Calculated properties

aluminum nitride (AlN) (#186), ordered alloy with Y on 1 of 2 Al sites, wurtzite-derived AlYN2 cell in P3m1, no net charge, (0001) planes fully occupied by yttrium, shear loading along [-12-10] on (10-10), relaxed so that only the applied shear stress remains by RPBE => true shear stress τ at γ = 14.9% 4.98 GPa, true shear stress τ at γ = 15.8% 4.93 GPa, true shear stress τ at γ = 16.6% 4.83 GPa, true shear stress τ at γ = 17.5% 4.60 GPa
Si (Fd-3m), ordered alloy with Mg on 1 of 16 Si sites, neutral Si15Mg cell of symmetry F-43m, in shear on (111) along [11-2], other stresses relaxed by RPBE => true shear stress τ at γ = 21% 4.61 GPa, true shear stress τ at γ = 24.5% 4.96 GPa, true shear stress τ at γ = 26.2% 5.06 GPa, true shear stress τ at γ = 28% 5.05 GPa, true shear stress τ at γ = 31.5% 4.84 GPa
ZrB2 (P6/mmm), AlB2-type structure, in shear on (10-10) along [0001], other stresses relaxed by DFT (r2SCAN) => true shear stress τ at γ = 1.4% 3.60 GPa, true shear stress τ at γ = 3.5% 8.95 GPa, true shear stress τ at γ = 7% 17.6 GPa, true shear stress τ at γ = 10.5% 25.7 GPa, true shear stress τ at γ = 14% 32.9 GPa, true shear stress τ at γ = 17.5% 39.1 GPa
gallium(III) arsenide (GaAs) (#216), pure shear stress on the (001) plane in the [100] direction by DFT (r2SCAN) => true shear stress τ at γ = 21% 11.1 GPa, true shear stress τ at γ = 24.5% 12.0 GPa, true shear stress τ at γ = 28% 12.6 GPa, true shear stress τ at γ = 29.9% 12.7 GPa, true shear stress τ at γ = 31.5% 12.7 GPa, true shear stress τ at γ = 33.2% 12.3 GPa
silicon carbide (SiC) (#216), pure shear stress on the (111) plane in the [11-2] direction by DFT (PBEsol) => true shear stress τ at γ = 42% 26.3 GPa, true shear stress τ at γ = 45.5% 26.1 GPa, true shear stress τ at γ = 49% 24.7 GPa
Cu (Fm-3m), in shear on (111) along [11-2], other stresses relaxed by RPBE => true shear stress τ at γ = 1.4% 0.41 GPa, true shear stress τ at γ = 3.5% 0.93 GPa, true shear stress τ at γ = 7% 1.56 GPa, true shear stress τ at γ = 10.5% 1.90 GPa, true shear stress τ at γ = 11.4% 1.94 GPa, true shear stress τ at γ = 12.2% 1.97 GPa
nickel monoaluminide (NiAl) (#221), pure shear stress on the (110) plane in the [1-11] direction by DFT (r2SCAN) => true shear stress τ at γ = 33.9% 9.47 GPa, true shear stress τ at γ = 35% 9.44 GPa, true shear stress τ at γ = 36.8% 9.18 GPa, true shear stress τ at γ = 38.5% 8.96 GPa
tungsten disilicide (WSi2) (#139), C11b-type, sheared along [110] on the (001) plane, remaining stresses relaxed to zero by DFT (PBEsol) => true shear stress τ at γ = 21% 34.6 GPa, true shear stress τ at γ = 24.5% 36.7 GPa, true shear stress τ at γ = 28% 37.3 GPa, true shear stress τ at γ = 29.8% 36.7 GPa, true shear stress τ at γ = 31.5% 35.7 GPa